DFT results

With RPBE + transition-state theory with r2SCAN vibrations, we obtain for Si on Pt's site paired with one Pt vacancy in Pt2Si [I4/mmm] (remark: the same calculation in r2SCAN missed its lab check on diffusion in compounds; a lower path may exist) a log10 Dd ∥ c (defect diffusivity in cm²/s, T = 300 °C) of -11.2.
Calculations on pyridine adsorbed on amorphous HfO2 with 6.7 OH per nm² (coverage 0.84 per nm², intact) with HSE06-D3//r2SCAN+rVV10 (remark: not checked against measurements; one small patch, and a learned potential made the glass) yield an adsorption energy, negative when adsorption is favourable of -1.48 eV.
With PBEsol, we obtain for pseudomorphic Pt on Os(0001) (remark: the same calculation in r2SCAN+rVV10 missed its lab check on wetting; the program warned about an electronic state) an energy released per atom on forming the first monolayer from free gas-phase atoms (positive if exothermic) of 7.08 eV.
With ωB97X-D3(BJ), we obtain for the reactant complex of the gas-phase reaction Ru(EtCp)(dmpd) + C6H5OH → Ru(OC6H5)(EtCp) + Hdmpd (singlet; second reactant: a molecular model of a phenolic hydroxyl; surface modeled: an oxidised carbon mask, or a resist; Hdmpd: 2,4-dimethyl-1,3-pentadiene, dmpd: 2,4-dimethylpentadienyl) a S_rel (298 K, 1 bar, separated reactants as zero) of -180.4 J/(mol K) and a Hirshfeld charge of the first reactant fragment of 0.07 e.
With RPBE//rev-vdW-DF2, we obtain for SiH3SiH2 adsorbed on Si-terminated HfSi(210) (axes b < c < a) (remark: the same calculation in rev-vdW-DF2 missed its lab check) a formation energy ΔEf with respect to gaseous SiH₄ and H₂ of -0.88 eV.
Calculations on the gas-phase oxidative addition IrH(CO)3 + NH3 → IrH2(NH2)(CO)3 with transition-state theory with Eckart tunneling on CCSD(T)//ωB97X-D3(BJ) (remark: the same calculation in ωB97M-V missed its lab check on rates; may be far slower at low pressure; its basis overbinds saddles with such heavy atoms, so the barrier is probably too low) yield a log₁₀[k∞(100 °C)/(cm³ molec⁻¹ s⁻¹)] of -30.4, a log₁₀[k∞(200 °C)/(cm³ molec⁻¹ s⁻¹)] of -26.9, a log₁₀[k∞(300 °C)/(cm³ molec⁻¹ s⁻¹)] of -24.5 and a log₁₀[k∞(400 °C)/(cm³ molec⁻¹ s⁻¹)] of -22.8.
With harmonic free energies on r2SCAN+rVV10//rev-vdW-DF2, we obtain for a layer of N adatoms on ScSi(010) with Sc/Si termination (c < a < b setting) (1.16 nm² cell) (remark: not checked against measurements; rough, and ignores reactions; a lower bound, as no denser layer was counted) a θeq(200 °C, 10 Pa N₂) of 15.5 per nm², a θeq(300 °C, 10 Pa N₂) of 15.5 per nm² and a θeq(400 °C, 10 Pa N₂) of 15.5 per nm².
With transition-state theory on RPBE//r2SCAN+rVV10, we obtain for the etch step (*O)SiF3 + H(g) → *OH + SiF3(g) (H• breaking the last Si-O back bond, from the O side; once the site has reacted with 2 HF) on F-terminated α-cristobalite SiO₂(101) (4.9 F nm⁻²) (1.63 nm² cell) (remark: r2SCAN+rVV10 missed its lab check on barriers; a lower path may exist; semilocal DFT tends to lower or remove radicals' barriers) a log base 10 of the number of barrier crossings per second per open site from the gas at 25 °C and 1 Torr of -20.1, a log base 10 of the number of barrier crossings per second per open site from the gas at 250 °C and 1 Torr of -9.2 and a log base 10 of the number of barrier crossings per second per open site from the gas at 600 °C and 1 Torr of -3.4.
Calculations on an F atom (bonded to C; one of 4 alike) of intact adsorbed hexafluoroacetylacetone (enol) on clean (0001) face of Al₂O₃ in the alpha phase (coverage 0.73 per nm²) with HSE06 ΔSCF on r2SCAN+rVV10 geometries (remark: its lab check passed, but had no case like this; at best metastable, as a reacted form is lower; a bond of the surface opens) yield a F 1s binding energy (referenced to the vacuum level of the adsorbate-free surface, calibrated to one measured line) of 694.17 eV.
With optB88-vdW//r2SCAN+rVV10, we obtain for bis(ethylcyclopentadienyl)ruthenium adsorbed on a full inhibitor layer of aniline (bound by aniline → C6H6N* + ½ H2; 2.0 per nm²), less one molecule per cell, on bare (110) face of tungsten (1.48 nm² cell) (remark: not checked against measurements) an adsorption energy for molecular (undissociated) adsorption, negative if favourable of -2.88 eV.
Calculations on bond scission in MoO₂(HBr)N* to give MoO₂N* and HBr* on a β-Mo₂N(001) slab terminated by Mo and N atoms with harmonic transition-state theory on r2SCAN+rVV10//rev-vdW-DF2 (remark: the same calculation in rev-vdW-DF2 missed its lab check on barriers; only an estimate, as no saddle converged; a reactant or product has no intact minimum) yield a log10 of the site-normalized backward rate constant in s⁻¹ at unit coverages, 300 °C of 11.7.
Calculations on the loss of one H atom from adsorbed CH₃C(O)C(CH)CH₂ to the Ru(101̄1) surface, leaving CH₂C(CH)C(CH₂)O* and H* with harmonic transition-state theory on optB88-vdW//rev-vdW-DF2 (remark: the same calculation in rev-vdW-DF2 missed its lab check on barriers) yield a log10 of the forward rate coefficient in s⁻¹ at 200 °C of 7.2, a log10 of the forward rate coefficient in s⁻¹ at 300 °C of 8.2, a log10 of the forward rate coefficient in s⁻¹ at 400 °C of 8.9 and a log10 of the site-normalized backward rate constant in s⁻¹ at unit coverages, 300 °C of 6.3.
With r2SCAN+rVV10, we obtain for Y_{W} in tungstenite (WS₂) [P6₃/mmc] (remark: this charge state isn't settled) a Bader charge of the Y atom in charge state 0 of 1.75 e and a Bader charge of the Y atom in charge state -1 of 1.72 e.
Calculations on the Ge wet-etch step modeled by Ge-Ge cleavage of the GeHF₂-GeH₃ cluster with HF in water (3 further explicit waters, etchant at 1 mol/L, associative path) with LC-ωPBE-D3(BJ)/SMD//B3LYP-D4 (remark: this method missed its lab check; the change with temperature is unreliable; the vibrations don't confirm a saddle; ωB97M-V's barriers for Ge and SiGe are far above those from measured etch rates) yield a log10 k (Eyring, per bond, k in s⁻¹, 80 °C, 1 M etchant) of -14.5.
With binary-encounter-Bethe (BEB) theory on Hartree-Fock orbitals with an ωB97M-V threshold, we obtain for gaseous InMe2(OPh) (name: dimethyl(phenoxo)indium) (remark: not checked against measurements) a σ_ion (total, electron impact, 50 eV) of 22.3 Å², a σ_ion (total, electron impact, 70 eV) of 23.8 Å², a σ_ion (total, electron impact, 100 eV) of 23.4 Å², a σ_ion (total, electron impact, 200 eV) of 18.9 Å², a σ_ion (total, electron impact, 500 eV) of 11.3 Å² and a σ_ion (total, electron impact, 1000 eV) of 6.91 Å².
Calculations on H2O adsorbed on bare Ir(111) (coverage 0.98 per nm², intact) with rev-vdW-DF2 (remark: the same calculation in r2SCAN+rVV10 missed its lab check) yield an adsorption energy, negative when adsorption is favourable of -0.50 eV.